| Crystal | Symmetry | Case | Functional | Remark | Result |
|---|---|---|---|---|---|
| Hf(CH3O)(MeCp) adsorbed on Si-terminated HfSi(210) (axes b < c < a) | - | - | optB88-vdW//rev-vdW-DF2 | the same calculation in rev-vdW-DF2 missed its lab check | ΔE_form (ref. Hf(s), CH₄(g), H₂O(g), H₂(g)) 3.26 eV |
| SiBCN (amorphous, 8 at% H, model formula Si₂₈B₂₄N₅₄C₈H₁₀) | - | reaction B-N + HBr → B-Br + H-N of one molecule with one B-N bond, at one 1.46 Å bond picked for a low transition state, with the attacked B bonded to 2 N and 1 C, and the leaving N to 1 B and 2 Si at angles of 109° and 114° to the bond | PBE0-D3(BJ) on r²SCAN+rVV10 geometries | the same calculation in r2SCAN+rVV10 missed its lab check on reaction energies; the glass is a bond-switching model; this glass's gap and easiest reactions may be those of defects; the molecule falls apart with no barrier; the attacked bond doesn't fully break | net reaction energy E_rxn (reference: molecule in vacuum and empty glass matrix, negative values favorable) -1.31 eV |
| bixbyite diindium trioxide | Ia-3 | Cd_In defect, charge 0, spin 1/2, on the In site with 6 O at a mean 2.19 Å, about C2 symmetry, nucleus: In with 6 O at 2.14 to 2.23 Å, 4.33 Å from the atom with the most spin, mean of 2 alike | DD-PBE0 on HSE06 geometries | the isotropic part lacks core polarization | isotropic part of the ¹¹⁵In hyperfine interaction -31.6 MHz; anisotropic ¹¹⁵In hyperfine interaction constant b (A∥ = a + 2b) -0.61 MHz |
| one CO molecule on a suspended pristine bilayer of hexagonal SiO₂ | - | at the transition state for passing through | r²SCAN+rVV10 | - | mean in-plane displacement of the closest O atoms away from the guest (opening widening) 0.06 Å; mean in-plane displacement of the closest Si atoms away from the guest (opening widening) 0.03 Å |
| h-boron nitride | P6₃/mmc | N_B–O_N pair, at the measured lattice, charge -1 | r2SCAN | such values missed their lab check | initial-state N 1s core-level binding energy shift relative to the pristine crystal for an atom 3.6 Å from the defect center -1.07 eV |
| V_O–S complex near the a-HfO₂/a-InGaZnO₄ interface | - | 0.0 Å into the amorphous HfO2 from interface 1 | HSE06 | one site in one model | M_tot (spin) for charge state +1 1 Bohr magnetons; length of the shortest bond formed by the S atom, with Zn, charge state +1 2.394 Å; intrinsic atomic orbital (IAO) partial charge of S in charge state +1 -0.29 e; Hirshfeld spin population of the most spin-polarized atom, S, charge state +1 0.77 Bohr magnetons |
| SiBrCH₃ on Si-terminated Mo₅Si₃(110) | - | - | RPBE//rev-vdW-DF2 | the same calculation in rev-vdW-DF2 missed its lab check | formation energy w.r.t. CH₄(g) + SiH₄(g) + HBr(g) + H₂(g) -0.83 eV |
| elemental rhodium | Fm-3m | surface step with line direction [1-12] on the (110) plane, unreconstructed, one layer high | LDA on rescaled PBEsol geometries | not checked against measurements; not converged with the slab's thickness or the k-mesh; not resolved from the numerical error | inverse-square step repulsion constant A (A/w² contribution to the step energy per length at separation w) 170 meV Å |
| hydroxylated monoclinic HfO2(001), with 7.6 bridging OH per nm² | - | intact adsorbed CO2, coverage 0.95 per nm² | r²SCAN on r²SCAN+rVV10 geometries | a bond of the surface opens | E_vac(with adsorbate) − E_vac(without adsorbate) 0.65 eV |
| pristine Pt(111) | - | W atom (in C5O5W; bonded to 5 C, and to 2 Pt of the surface) of the adsorbed product of the step W(CO)6 → W(CO)5* + CO*, coverage 0.94 per nm² | r²SCAN ΔSCF on r²SCAN+rVV10 geometries | its lab check passed, but had no case like this; the program warned about the relaxation's electronic state; its calibration, in a metal, may not carry over; the product may have lower forms; less sure for a transition metal in a compound | binding energy of the W 4f7/2 photoemission line (zero at the Fermi level, calibrated using one measured line) 31.11 eV |
| otherwise clean Si0.75Ge0.25(001)-2×1 | - | band of the Si-H stretch of SiH bonded to three Si (one mode per cell) at the reacting site before the step Cl* + H* → HCl(g) (at the two atoms of one dimer (Si-Cl and Si-H)), 2.4 nm² cell | PBEsol | not checked against measurements | IR intensity per cell with the field normal to the surface 9.0 km/mol |
| Ni2Al3 | P-3m1 | S migration by the interstitial mechanism, at rest S takes a site of Ni and pushes that atom out, in the fastest direction, within the (001) plane, under 1 bar each of H2S and H2, as if the solution stayed dilute and no compound formed | RPBE + harmonic transition-state theory on rescaled r²SCAN geometries and vibrations | not checked against measurements; the lowest interstitial has a host atom off its site, which may take a high barrier to reach; in the undisturbed crystal it would dissolve less, bind to vacancies more strongly and perhaps move faster; one saddle of the network is mostly a move of host atoms, with an assumed prefactor; reaching this path from the most stable site may cost more | log10 P (permeability in atoms/m/s, T = 100 °C) -11.7; log10 P (permeability in atoms/m/s, T = 400 °C) 2.6; log10 P (permeability in atoms/m/s, T = 800 °C) 9.3 |
| aluminium arsenide | - | O_As–Vac_Al pair, in its lowest form at each charge | r2SCAN | the spin is unsure; not checked against measurements | lowest principal elastic dipole moment at charge 0 (positive sign: defect expands the lattice) -20.0 eV; intermediate principal elastic dipole component, charge 0 (sign convention: positive = expansive) -20.0 eV; maximum eigenvalue of the elastic dipole tensor P_ij for q = 0 (positive = expansive) -3.2 eV |
| hydrogen-terminated Si(001)-2×1 surface | - | reaction Ga(CH3)3(g) + H* → Ga(CH3)2* + CH4(g) (exchange with a surface group; the two bonds swap partners) at a surface Ge atom next to Si, 2.36 nm² cell | transition-state theory on RPBE//r²SCAN+rVV10 | not checked against measurements | log10 of the reaction rate per free site (s⁻¹) from the gas phase at 1 Torr and 400 °C -8.8; log10 of the reaction rate per free site (s⁻¹) from the gas phase at 1 Torr and 600 °C -6.4; log10 of the reaction rate per free site (s⁻¹) from the gas phase at 1 Torr and 800 °C -4.9; log10 of the reaction rate per free site (s⁻¹) from the gas phase at 1 Torr and 1000 °C -3.9 |
| cobalt monosilicide | P2₁3 | V_Si–N complex, N next to 3 Co, including the vacancy's formation, N taken from N2 gas, removed Si referred to the pure element | r2SCAN | not checked against measurements | E_sol (no ZPE) 3.95 eV; dissolution energy including zero-point vibrational energy 3.96 eV |
| gaseous Mg(EtCp)F | - | name: (ethylcyclopentadienyl)fluoromagnesium | binary-encounter-Bethe (BEB) theory on Hartree-Fock orbitals with an ωB97M-V threshold | not checked against measurements | total electron ionization cross section at 70 eV 18.1 Å²; total electron ionization cross section at 100 eV 17.8 Å²; total electron ionization cross section at 200 eV 14.4 Å²; total electron ionization cross section at 500 eV 8.52 Å²; total electron ionization cross section at 1000 eV 5.19 Å² |
| pristine Al(111) | - | ordered monolayer of the thiol C12H23F3S (R-SH → RS* + ½ H2, R = 12,12,12-trifluorododecyl), 3.63 molecules per nm², 1 per cell | BEEF-vdW on rev-vdW-DF2 geometries | this kind of calculation missed its lab check; such changes were mostly too negative; a thicker slab binds a little more weakly | work function difference (coated minus uncoated) 0.29 eV |
| H/Si(111) at a coverage of one H on every top-layer Si atom | - | etch step (*Si)3SiH + Br(g) → (*Si)3Si• + HBr(g) (Br• taking H), 1.15 nm² cell | RPBE//r²SCAN+rVV10 | not checked against measurements; the product is barely a minimum; without the halogen atom's spin-orbit coupling | energy of reaction from infinitely separated reactants to surface-bound products prior to desorption -0.60 eV |
| SiI₃OCH₃* scission to SiI₂OCH₃* + I* on Si-terminated ZrSi₂ (021) (axis convention c < a < b) | - | - | harmonic transition-state theory on r²SCAN+rVV10//rev-vdW-DF2 | the same calculation in rev-vdW-DF2 missed its lab check on barriers | log10 of the forward rate constant in s⁻¹ at 200 °C 11.3; log10 of the forward rate constant in s⁻¹ at 300 °C 11.6; log10 of the forward rate constant in s⁻¹ at 400 °C 11.7; log10 of the reverse rate constant in s⁻¹ at 300 °C, per site at unit coverages -7.6; log10 of the reactive sticking coefficient at 300 °C -0.2 |
| vacant O site near the boundary between a nitrided SiO₂ film and the polar faces of the 4H polytype of SiC | - | 5.6 Å into the amorphous SiO2 from interface 1, the Si face, (0001), of 4H-SiC against nitrided SiO2, total charge 0, reaction: Si-Si + H2O → Si-OH + H-Si | r2SCAN | one path at one site in one model; may include a change elsewhere in the stack; not checked against measurements | forward reaction barrier 1.10 eV; E_TS − E_FS 3.45 eV; ΔE = E_final − E_initial -2.34 eV |
| the reaction CC(O)CC(CF2)O* → CCCC(CF2)O* + O* on Al/Cu-terminated η2-CuAl(001) (axes b < c < a) | - | - | r²SCAN+rVV10//rev-vdW-DF2 | the same calculation in rev-vdW-DF2 missed its lab check; the surface itself rearranges | activation energy from the adsorbed reactant 1.25 eV |
| Al/Ta(100) (single adatom) | - | - | RPBE | the same calculation in r2SCAN+rVV10 missed its lab check on barriers | lowest hopping diffusion barrier 1.270 eV; surface exchange barrier 1.701 eV |
| amorphous Nb2O5 | - | one H2O molecule, at one cell's lowest site, centred 2.34 Å from the nearest atom of the undisturbed glass, closest contact H to O 1.72 Å | r²SCAN on r²SCAN+rVV10 geometries | not checked against measurements; a learned potential made the glass; for the intact gas, which may also react with the glass | incorporation energy E_inc (free-gas reference, negative means bound) -1.08 eV |
| a-InGaO (In:Ga = 1:1) | - | O atom (bonded to 3 In and 1 Ga; 3.31 Å from the defect) at an O vacancy holding one H (charge -1; as H on metal; the missing O was bonded to 2 In and 2 Ga; nearest metals Ga at 1.9 Å, In at 2.1 Å, In at 2.2 Å, Ga at 2.3 Å and Ga at 3.6 Å) | LAK on r²SCAN geometries | such values missed their lab check; a learned potential made the glass; metals trap two of the electrons, and in HSE06 such forms are almost never as stable as charge +1 | C_Q (e²qQ/h) of ¹⁷O -1.98 MHz |